First-principles data

trivalent Si center back-bonded to two Si atoms and one O atom near the Si(001)/SiO2 interface, 1.2 Å into the Si from interface 1, total charge 0, reaction: Si-H + H2O → Si-OH + H2 | DFT-HSE06 (remark: one path at one site in one model; the products have a lower arrangement; not checked against measurements) | energy of the final state relative to the neutral passivated site alone and H2O in the gas -0.09 eV
threefold-coordinated Ga with a dangling bond, bonded to two As and one O, near the interface of Al2O3 on the cation-terminated In0.5Ga0.5As(001) surface, 0.5 Å into the In0.5Ga0.5As from interface 2, the lower cation-terminated (001) face of In0.5Ga0.5As against Al2O3, total charge 0, reaction: Ga-H + H2O → Ga-OH + H2 | RPBE (remark: one path at one site in one model; an end point may not be fully relaxed; the path dips below its end; the products have a lower arrangement; not checked against measurements) | energy of the final state relative to the neutral passivated site alone and H2O in the gas 0.48 eV
N3≡Ga• dangling bond near the Al2O3/Al0.25Ga0.75N(0001) interface, 0.9 Å into the Al0.25Ga0.75N from interface 1, the Ga face, (0001), of Al0.25Ga0.75N against Al2O3, total charge 0, reaction: Ga-H + H2O → Ga-OH + H2 | DFT-r2SCAN (remark: one path at one site in one model; the products have a lower arrangement; not checked against measurements) | energy of the final state relative to the neutral passivated site alone and H2O in the gas 0.38 eV
a Ge dangling bond (backed by three Ge) near the interface of GeO2 on Ge(001), 0.9 Å into the Ge from interface 1, total charge 0, reaction: Ge-H + H2O → Ge-OH + H2 | r²SCAN+rVV10 (remark: one path at one site in one model; the products have a lower arrangement; not checked against measurements) | energy of the final state relative to the neutral passivated site alone and H2O in the gas 0.64 eV
threefold-coordinated Si atom bonded to two N and one O, close to the Si2N2O/Si(001) interface, 3.4 Å into the amorphous Si2N2O from interface 2, total charge 0, reaction: Si-F + H2O → Si-OH + HF | r²SCAN+rVV10 (remark: one path at one site in one model; the end differs between HSE06 and r2SCAN; not checked against measurements) | energy of the final state relative to the neutral passivated site alone and H2O in the gas 1.46 eV
a Si dangling bond (backed by three Si) near the interface of HfO2/SiO2 on Si(001), 0.6 Å into the Si from interface 4, the lower (001) face of Si against SiO2, total charge 0, reaction: Si-H + H2O → Si-OH + H2 | r²SCAN+rVV10 (remark: one path at one site in one model; an end point may not be fully relaxed; the products have a lower arrangement; not checked against measurements) | energy of the final state relative to the neutral passivated site alone and H2O in the gas -0.16 eV